Relaxed structures from a DFT study of Hf(NEtMe)4 adsorbed on Ge(100)-(2×1), with one OH and one H on each dimer, and every OH on the same side of the row

They can include metastable forms and reference structures, such as a clean host or a free molecule. Learned potentials proposed many of the starting structures, and made any amorphous part.

A slab (C12Ge112H80HfN4O8), relaxed in r2SCAN+rVV10 with the first 64 atoms held:
217
Lattice="15.9997 0 0 0 15.9997 0 0 0 35" pbc="T T F"
H 0.801 2 5.005
H 3.195 2 5
H 4.801 2.001 5.005
H 7.194 2.001 5
H 8.801 2 5.005
H 11.194 2 5
H 12.801 2.001 5.005
H 15.194 2.001 5
H 0.803 6 5.005
H 3.202 6 5.012
H 4.803 6 5.005
H 7.202 6 5.012
H 8.803 6 5.005
H 11.202 6 5.012
H 12.803 6 5.005
H 15.202 6 5.012
H 0.801 9.999 5.005
H 3.195 9.999 5
H 4.801 10 5.005
H 7.194 10 5
H 8.801 9.999 5.005
H 11.194 9.999 5
H 12.801 10 5.005
H 15.194 10 5
H 0.803 14 5.005
H 3.202 13.999 5.012
H 4.803 14 5.005
H 7.202 13.999 5.012
H 8.803 14 5.005
H 11.202 13.999 5.012
H 12.803 14 5.005
H 15.202 13.999 5.012
Ge 2 2 5.94
Ge 6 2 5.94
Ge 10 2 5.94
Ge 14 2 5.94
Ge 2 6 5.94
Ge 6 6 5.94
Ge 10 6 5.94
Ge 14 6 5.94
Ge 2 10 5.94
Ge 6 10 5.94
Ge 10 10 5.94
Ge 14 10 5.94
Ge 2 14 5.94
Ge 6 14 5.94
Ge 10 14 5.94
Ge 14 14 5.94
Ge 2 0 7.354
Ge 6 0 7.354
Ge 10 0 7.354
Ge 14 0 7.354
Ge 2 4 7.354
Ge 6 4 7.354
Ge 10 4 7.354
Ge 14 4 7.354
Ge 2 8 7.354
Ge 6 8 7.354
Ge 10 8 7.354
Ge 14 8 7.354
Ge 2 12 7.354
Ge 6 12 7.354
Ge 10 12 7.354
Ge 14 12 7.354
Ge 0 0.031 8.761
Ge 4.001 0.032 8.762
Ge 8.001 0.033 8.768
Ge 11.999 0.031 8.767
Ge -0.001 3.969 8.76
Ge 4.002 3.969 8.762
Ge 8.001 3.965 8.769
Ge 11.999 3.967 8.765
Ge 0.001 8.027 8.756
Ge 3.999 8.029 8.758
Ge 8 8.027 8.761
Ge 12 8.028 8.761
Ge -0.002 11.97 8.753
Ge 4.003 11.975 8.759
Ge 7.998 11.983 8.765
Ge 12.001 11.978 8.762
Ge 0.004 6 10.088
Ge 4.001 6 10.091
Ge 8.006 5.998 10.097
Ge 12 5.999 10.094
Ge 4.015 14.003 10.094
Ge 8.003 14.01 10.111
Ge 12 14.003 10.105
Ge 15.992 13.996 10.083
Ge 0.002 9.999 10.236
Ge 3.995 10.001 10.241
Ge 7.995 10.002 10.239
Ge 11.999 10.002 10.242
Ge 4.009 2 10.258
Ge 8.006 1.997 10.275
Ge 11.994 1.999 10.266
Ge 15.99 2.001 10.253
Ge 2 13.969 11.432
Ge 2.002 5.989 11.46
Ge 6.001 5.992 11.46
Ge 10.005 5.989 11.473
Ge 14.006 5.991 11.455
Ge 6.003 14.017 11.49
Ge 10.004 13.999 11.484
Ge 14.006 13.999 11.47
Ge 1.998 2.005 11.696
Ge 6.002 1.99 11.738
Ge 10.005 1.993 11.748
Ge 13.995 1.992 11.725
Ge 1.996 9.998 11.696
Ge 5.992 10.009 11.69
Ge 9.995 10.006 11.689
Ge 14.006 10.005 11.687
Ge 1.993 15.88 12.948
Ge 1.994 4.099 13.017
Ge 5.998 4.106 13.025
Ge 13.999 4.106 13.017
Ge 1.998 7.899 12.999
Ge 5.996 7.91 12.986
Ge 10.003 7.915 12.994
Ge 14.012 7.908 12.981
Ge 1.995 12.091 13.005
Ge 5.997 12.097 13.006
Ge 9.998 12.085 13.012
Ge 14.004 12.09 13.002
Ge 13.987 15.889 13.04
Ge 10.005 4.11 13.051
Ge 6.018 15.9 13.084
Ge 10.01 15.883 13.057
Ge 0.004 7.242 14.246
Ge 4.008 7.248 14.241
Ge 8.002 7.272 14.235
Ge 12.019 7.275 14.231
Ge 0.028 15.225 14.232
Ge 3.96 15.214 14.232
Ge 3.991 4.736 14.275
Ge 15.996 4.729 14.28
Ge 7.989 4.768 14.282
Ge 12.016 4.772 14.286
Ge -0.001 12.713 14.271
Ge 3.994 12.707 14.266
Ge 7.993 12.684 14.279
Ge 12.005 12.677 14.268
Ge 8.028 15.197 14.343
Ge 12.01 15.18 14.313
H 10.951 2.111 15.398
H 9.2 1.824 15.493
H -0.001 4.217 15.73
H 3.968 4.238 15.729
H 7.957 4.314 15.749
H 7.964 12.123 15.71
H 12.022 12.128 15.703
H 0.008 12.2 15.72
H 3.989 12.204 15.72
H 12.065 4.32 15.752
O 0.128 7.934 15.904
O 4.159 7.932 15.902
O 8.119 7.957 15.898
O 12.178 7.968 15.887
O 3.862 15.85 15.926
O 0.295 15.906 15.886
H 5.933 1.883 16.024
O 8.084 15.716 16.015
O 12.177 15.668 16.007
C 10.079 2.113 16.076
H 2.931 15.941 16.174
H 3.303 7.962 16.345
H 7.25 7.998 16.314
H 11.327 7.988 16.34
H 15.261 7.98 16.325
H 11.357 0.095 16.404
H 9.943 3.157 16.398
H 15.489 15.871 16.415
H 9.789 13.767 16.689
C 6.13 2.251 17.034
H 6.058 15.682 16.988
H 7.211 2.394 17.144
H 5.671 3.235 17.133
N 10.283 1.218 17.2
H 12.242 1.939 17.343
C 9.966 13.44 17.717
H 9.534 12.436 17.814
H 11.055 13.358 17.846
Hf 8.623 0.107 17.919
H 4.492 1.206 17.951
C 11.391 1.732 18.011
N 6.202 15.967 17.955
C 5.575 1.302 18.076
H 11.115 2.703 18.454
H 4.461 14.875 18.484
H 8.953 3.146 18.641
H 6.002 14.005 18.688
N 9.403 14.395 18.661
H 12.138 15.816 18.667
C 5.508 14.972 18.788
C 11.842 0.776 19.098
H 5.776 1.673 19.081
N 8.375 1.373 19.546
H 12.7 1.193 19.629
C 8.536 2.813 19.598
H 7.548 3.304 19.689
H 11.046 0.6 19.823
H 5.543 15.278 19.833
H 9.02 11.998 20.011
C 9.726 14.057 20.04
H 10.795 13.804 20.106
H 9.576 4.4 20.636
C 8.895 12.907 20.6
H 7.833 13.166 20.597
H 7.503 15.786 20.618
C 7.741 0.849 20.738
H 10.404 2.836 20.701
C 9.427 3.322 20.729
H 9.585 14.942 20.666
H 6.799 1.37 20.984
H 8.384 0.919 21.627
H 9.19 12.683 21.627
H 8.983 3.136 21.709

A slab (Ge112H48O8), relaxed in r2SCAN+rVV10 with the first 64 atoms held:
168
Lattice="15.9997 0 0 0 15.9997 0 0 0 28" pbc="T T F"
H 0.801 2 5.005
H 3.195 2 5
H 4.801 2.001 5.005
H 7.194 2.001 5
H 8.801 2 5.005
H 11.194 2 5
H 12.801 2.001 5.005
H 15.194 2.001 5
H 0.803 6 5.005
H 3.202 6 5.012
H 4.803 6 5.005
H 7.202 6 5.012
H 8.803 6 5.005
H 11.202 6 5.012
H 12.803 6 5.005
H 15.202 6 5.012
H 0.801 9.999 5.005
H 3.195 9.999 5
H 4.801 10 5.005
H 7.194 10 5
H 8.801 9.999 5.005
H 11.194 9.999 5
H 12.801 10 5.005
H 15.194 10 5
H 0.803 14 5.005
H 3.202 13.999 5.012
H 4.803 14 5.005
H 7.202 13.999 5.012
H 8.803 14 5.005
H 11.202 13.999 5.012
H 12.803 14 5.005
H 15.202 13.999 5.012
Ge 2 2 5.94
Ge 6 2 5.94
Ge 10 2 5.94
Ge 14 2 5.94
Ge 2 6 5.94
Ge 6 6 5.94
Ge 10 6 5.94
Ge 14 6 5.94
Ge 2 10 5.94
Ge 6 10 5.94
Ge 10 10 5.94
Ge 14 10 5.94
Ge 2 14 5.94
Ge 6 14 5.94
Ge 10 14 5.94
Ge 14 14 5.94
Ge 2 0 7.354
Ge 6 0 7.354
Ge 10 0 7.354
Ge 14 0 7.354
Ge 2 4 7.354
Ge 6 4 7.354
Ge 10 4 7.354
Ge 14 4 7.354
Ge 2 8 7.354
Ge 6 8 7.354
Ge 10 8 7.354
Ge 14 8 7.354
Ge 2 12 7.354
Ge 6 12 7.354
Ge 10 12 7.354
Ge 14 12 7.354
Ge 0 0.03 8.762
Ge 4 0.03 8.762
Ge 8 0.03 8.762
Ge 12 0.03 8.762
Ge 0.001 3.972 8.762
Ge 3.999 3.972 8.761
Ge 8.001 3.972 8.761
Ge 11.999 3.972 8.761
Ge 0.001 8.03 8.762
Ge 4 8.03 8.762
Ge 8 8.03 8.762
Ge 12 8.03 8.762
Ge 0.001 11.971 8.762
Ge 3.999 11.971 8.761
Ge 8.001 11.971 8.761
Ge 11.999 11.971 8.761
Ge 0.006 6 10.095
Ge 4 6 10.095
Ge 8.006 6 10.095
Ge 12 6 10.095
Ge 0.004 14 10.095
Ge 4.002 14 10.095
Ge 8.004 14 10.095
Ge 12.002 14 10.095
Ge -0.002 2.001 10.252
Ge 3.997 2.001 10.252
Ge 7.998 2.001 10.252
Ge 11.996 2.001 10.252
Ge -0.001 10 10.253
Ge 3.996 10.001 10.252
Ge 7.999 10 10.252
Ge 11.996 10 10.252
Ge 2.004 5.995 11.471
Ge 6.004 5.985 11.458
Ge 10.003 5.995 11.471
Ge 14.004 5.985 11.458
Ge 2.004 13.992 11.467
Ge 6.004 13.987 11.462
Ge 10.004 13.992 11.467
Ge 14.004 13.987 11.462
Ge 1.997 2.003 11.712
Ge 5.997 2.002 11.708
Ge 9.997 2.003 11.712
Ge 13.997 2.002 11.708
Ge 1.997 10.001 11.714
Ge 5.997 10.003 11.707
Ge 9.997 10.001 11.714
Ge 13.997 10.003 11.707
Ge 1.998 4.101 13.024
Ge 5.999 4.099 13.02
Ge 9.998 4.101 13.024
Ge 13.999 4.099 13.021
Ge 2 7.9 13.02
Ge 6.002 7.893 12.992
Ge 10 7.9 13.02
Ge 14.002 7.893 12.992
Ge 1.998 12.101 13.023
Ge 5.999 12.099 13.022
Ge 9.998 12.101 13.022
Ge 13.999 12.099 13.022
Ge 2.001 15.898 13.011
Ge 6.002 15.895 13
Ge 10.001 15.898 13.011
Ge 14.001 15.894 13
Ge 3.999 4.721 14.284
Ge 7.996 4.723 14.286
Ge 11.999 4.721 14.284
Ge 15.996 4.723 14.286
Ge 4.018 7.234 14.251
Ge 7.997 7.237 14.255
Ge 12.018 7.234 14.251
Ge 15.997 7.237 14.255
Ge 3.999 12.722 14.285
Ge 7.998 12.722 14.285
Ge 11.998 12.722 14.285
Ge 15.997 12.722 14.286
Ge 0.004 15.236 14.254
Ge 4.012 15.235 14.252
Ge 8.004 15.236 14.254
Ge 12.012 15.235 14.252
H 4.004 4.209 15.733
H 7.996 4.207 15.734
H 12.004 4.209 15.733
H 15.996 4.207 15.734
H -0.001 12.208 15.734
H 4.002 12.208 15.733
H 7.999 12.208 15.733
H 12.001 12.208 15.733
O 0.1 7.928 15.913
O 4.209 7.925 15.903
O 8.1 7.928 15.913
O 12.208 7.925 15.903
O 0.134 15.927 15.91
O 4.177 15.927 15.906
O 8.135 15.927 15.91
O 12.175 15.927 15.906
H 7.23 7.96 16.328
H 15.23 7.96 16.329
H 7.276 15.947 16.349
H 15.274 15.947 16.348
H 3.379 7.911 16.393
H 11.378 7.911 16.393
H 3.333 15.928 16.374
H 11.332 15.929 16.373

The free adsorbate (C12H32HfN4), relaxed in r2SCAN+rVV10:
49
C12H32HfN4
Hf 0.245 0.001 -0.302
C -2.891 2.305 1.128
C -2.527 1.015 0.397
N -1.425 1.139 -0.545
C -1.699 2.051 -1.636
H -2.022 2.72 1.64
H -3.274 3.062 0.442
H -3.668 2.112 1.871
H -3.423 0.636 -0.122
H -2.26 0.253 1.14
H -0.892 2.017 -2.37
H -2.635 1.788 -2.153
H -1.791 3.095 -1.308
C -0.14 -1.991 3.204
C 1.008 -1.376 2.408
N 0.644 -0.169 1.685
C 0.485 0.988 2.545
H -0.958 -2.261 2.531
H -0.529 -1.299 3.952
H 0.188 -2.893 3.725
H 1.849 -1.16 3.086
H 1.371 -2.117 1.69
H -0.32 0.867 3.283
H 0.239 1.873 1.95
H 1.411 1.213 3.095
C -2.448 -2.05 -1.358
C -1.091 -2.701 -1.536
N -0.007 -1.892 -1.025
C 1.268 -2.577 -1.161
H -2.492 -1.088 -1.873
H -2.655 -1.87 -0.3
H -3.236 -2.692 -1.752
H -1.089 -3.681 -1.03
H -0.925 -2.921 -2.605
H 2.094 -1.946 -0.808
H 1.487 -2.835 -2.208
H 1.296 -3.509 -0.578
C 3.158 1.877 0.404
C 3.005 1.549 -1.068
N 1.769 0.859 -1.364
C 1.627 0.626 -2.791
H 4.106 2.386 0.587
H 3.129 0.971 1.013
H 2.352 2.533 0.74
H 3.865 0.943 -1.403
H 3.055 2.482 -1.654
H 2.465 0.04 -3.198
H 1.577 1.567 -3.357
H 0.71 0.064 -3.01

A slab (Ge112H48O8), relaxed in r2SCAN+rVV10 with the first 64 atoms held:
168
Lattice="15.9997 0 0 0 15.9997 0 0 0 28" pbc="T T F"
H 0.801 2 5.005
H 3.195 2 5
H 4.801 2.001 5.005
H 7.194 2.001 5
H 8.801 2 5.005
H 11.194 2 5
H 12.801 2.001 5.005
H 15.194 2.001 5
H 0.803 6 5.005
H 3.202 6 5.012
H 4.803 6 5.005
H 7.202 6 5.012
H 8.803 6 5.005
H 11.202 6 5.012
H 12.803 6 5.005
H 15.202 6 5.012
H 0.801 9.999 5.005
H 3.195 9.999 5
H 4.801 10 5.005
H 7.194 10 5
H 8.801 9.999 5.005
H 11.194 9.999 5
H 12.801 10 5.005
H 15.194 10 5
H 0.803 14 5.005
H 3.202 13.999 5.012
H 4.803 14 5.005
H 7.202 13.999 5.012
H 8.803 14 5.005
H 11.202 13.999 5.012
H 12.803 14 5.005
H 15.202 13.999 5.012
Ge 2 2 5.94
Ge 6 2 5.94
Ge 10 2 5.94
Ge 14 2 5.94
Ge 2 6 5.94
Ge 6 6 5.94
Ge 10 6 5.94
Ge 14 6 5.94
Ge 2 10 5.94
Ge 6 10 5.94
Ge 10 10 5.94
Ge 14 10 5.94
Ge 2 14 5.94
Ge 6 14 5.94
Ge 10 14 5.94
Ge 14 14 5.94
Ge 2 0 7.354
Ge 6 0 7.354
Ge 10 0 7.354
Ge 14 0 7.354
Ge 2 4 7.354
Ge 6 4 7.354
Ge 10 4 7.354
Ge 14 4 7.354
Ge 2 8 7.354
Ge 6 8 7.354
Ge 10 8 7.354
Ge 14 8 7.354
Ge 2 12 7.354
Ge 6 12 7.354
Ge 10 12 7.354
Ge 14 12 7.354
Ge 0 0.03 8.762
Ge 4 0.03 8.762
Ge 8 0.03 8.762
Ge 12 0.03 8.762
Ge 0 3.972 8.762
Ge 4 3.972 8.761
Ge 8 3.972 8.761
Ge 12 3.972 8.761
Ge 0 8.03 8.762
Ge 4 8.03 8.762
Ge 8 8.03 8.762
Ge 12 8.03 8.762
Ge 0.001 11.971 8.762
Ge 3.999 11.972 8.762
Ge 8.001 11.971 8.761
Ge 11.999 11.971 8.761
Ge 0.003 6 10.095
Ge 4.004 6 10.095
Ge 8.003 6 10.095
Ge 12.004 6 10.095
Ge 0.005 14 10.095
Ge 4.001 14 10.095
Ge 8.005 14 10.094
Ge 12.001 14 10.095
Ge -0.001 2.001 10.252
Ge 3.997 2.001 10.252
Ge 7.998 2.001 10.252
Ge 11.996 2.001 10.252
Ge 3.998 10.001 10.253
Ge 7.998 10 10.252
Ge 11.997 10.001 10.253
Ge 15.997 10 10.252
Ge 2.004 5.989 11.463
Ge 6.004 5.99 11.466
Ge 10.004 5.989 11.463
Ge 14.004 5.99 11.466
Ge 2.004 13.993 11.469
Ge 6.005 13.986 11.46
Ge 10.004 13.992 11.469
Ge 14.004 13.986 11.46
Ge 1.997 2.001 11.713
Ge 5.997 2.003 11.708
Ge 9.997 2.001 11.712
Ge 13.997 2.003 11.708
Ge 1.997 10.003 11.71
Ge 5.997 10.001 11.711
Ge 9.997 10.003 11.71
Ge 13.997 10.001 11.711
Ge 1.999 4.1 13.021
Ge 5.998 4.1 13.023
Ge 9.999 4.1 13.021
Ge 13.998 4.1 13.022
Ge 2.002 7.896 13.003
Ge 6.002 7.897 13.009
Ge 10.002 7.896 13.002
Ge 14.001 7.897 13.009
Ge 1.998 12.1 13.023
Ge 5.999 12.099 13.021
Ge 9.998 12.101 13.024
Ge 13.999 12.099 13.021
Ge 2.001 15.899 13.016
Ge 6.002 15.894 12.995
Ge 10.001 15.898 13.015
Ge 14.002 15.894 12.995
Ge -0.001 4.722 14.285
Ge 3.998 4.723 14.285
Ge 7.998 4.722 14.285
Ge 11.998 4.722 14.285
Ge 0.011 7.235 14.252
Ge 4.006 7.236 14.254
Ge 8.011 7.235 14.252
Ge 12.006 7.236 14.253
Ge 3.999 12.721 14.284
Ge 7.997 12.723 14.286
Ge 11.999 12.722 14.284
Ge 15.997 12.723 14.286
Ge 0.001 15.236 14.255
Ge 4.016 15.234 14.251
Ge 8.001 15.237 14.254
Ge 12.015 15.235 14.251
H 0.001 4.208 15.733
H 3.999 4.208 15.733
H 8.001 4.208 15.733
H 11.999 4.208 15.733
H 4.004 12.209 15.733
H 7.997 12.208 15.734
H 12.003 12.209 15.733
H 15.997 12.207 15.733
O 0.168 7.926 15.907
O 4.143 7.927 15.909
O 8.169 7.926 15.907
O 12.143 7.927 15.91
O 0.115 15.928 15.912
O 4.196 15.926 15.904
O 8.116 15.929 15.911
O 12.194 15.927 15.904
H 7.251 15.958 16.337
H 15.25 15.955 16.338
H 3.288 7.942 16.354
H 7.323 7.93 16.37
H 11.287 7.942 16.354
H 15.321 7.931 16.369
H 3.36 15.92 16.384
H 11.356 15.926 16.381
